Calculated properties

Task: estimate the r2SCAN+rVV10 with HSE06 band edges result for the tetragonal ZnP2(001)/ferroelectric orthorhombic HfO2(100) heterointerface.
Answer: valence offset (film less substrate) 3.15 eV and conduction offset (film less substrate) -0.76 eV

Task: estimate the r2SCAN+rVV10 with HSE06 band edges result for the cubic CdSe(100)/tetragonal Cu2HgSiTe4(001) heterointerface.
Answer: valence offset (film less substrate) -0.50 eV and conduction offset (film less substrate) 0.20 eV

Q: What does r2SCAN+rVV10 with HSE06 band edges give for the orthorhombic LaYO3(100)/orthorhombic PbZrO3(100) heterointerface?
A: The valence offset (film less substrate) is -1.85 eV and the conduction offset (film less substrate) is 0.97 eV.

Task: estimate the r2SCAN+rVV10 with HSE06 band edges result for the zinc-blende AlSb(110)/cubic ZnGa2O4(110) heterointerface.
Answer: valence offset (film less substrate) 3.71 eV and conduction offset (film less substrate) 0.84 eV